Ca4IrCu in C2/c was studied in r2SCAN, where its mean atoms-in-molecules (AIM) basin volume for Ca equals 18.8 Å³, its mean atoms-in-molecules (AIM) basin volume for Ir equals 41.8 Å³ and its mean atoms-in-molecules (AIM) basin volume for Cu equals 50.4 Å³.
FeCu2SbO6 in P1 was studied in r²SCAN+U, where its mean atoms-in-molecules (AIM) basin volume for Cu equals 9.1 Å³, its mean atoms-in-molecules (AIM) basin volume for Fe equals 7.8 Å³, its mean atoms-in-molecules (AIM) basin volume for Sb equals 9.1 Å³ and its mean atoms-in-molecules (AIM) basin volume for O equals 11.8 Å³.
MnOF in Imma was studied in r²SCAN+U, where its mean atoms-in-molecules (AIM) basin volume for Mn equals 8.2 Å³, its mean atoms-in-molecules (AIM) basin volume for O equals 14.8 Å³ and its mean atoms-in-molecules (AIM) basin volume for F equals 14.4 Å³.
Within r²SCAN+U, MnY2Ge4O12 in Cmme is found to have a mean atoms-in-molecules (AIM) basin volume for Y of 12.3 Å³, a mean atoms-in-molecules (AIM) basin volume for Mn of 10.9 Å³, a mean atoms-in-molecules (AIM) basin volume for Ge of 7.6 Å³ and a mean atoms-in-molecules (AIM) basin volume for O of 14.9 Å³.
Ag2Ca2Ba in Cmc21 was studied in r2SCAN, where its mean atoms-in-molecules (AIM) basin volume for Ba equals 34.4 Å³, its mean atoms-in-molecules (AIM) basin volume for Ca equals 19.4 Å³ and its mean atoms-in-molecules (AIM) basin volume for Ag equals 47.8 Å³.
Within r2SCAN, FeB in I41/amd is found to have a mean atoms-in-molecules (AIM) basin volume for Fe of 8.9 Å³ and a mean atoms-in-molecules (AIM) basin volume for B of 7.4 Å³.
Ti4Zn3Sn in Pmma was studied in r2SCAN, where its mean atoms-in-molecules (AIM) basin volume for Ti equals 12.6 Å³, its mean atoms-in-molecules (AIM) basin volume for Zn equals 18.4 Å³ and its mean atoms-in-molecules (AIM) basin volume for Sn equals 25.1 Å³.
Al3TiC3 in P63/mmc was studied in r2SCAN, where its mean atoms-in-molecules (AIM) basin volume for Ti equals 8.9 Å³, its mean atoms-in-molecules (AIM) basin volume for Al equals 4.1 Å³ and its mean atoms-in-molecules (AIM) basin volume for C equals 18.5 Å³.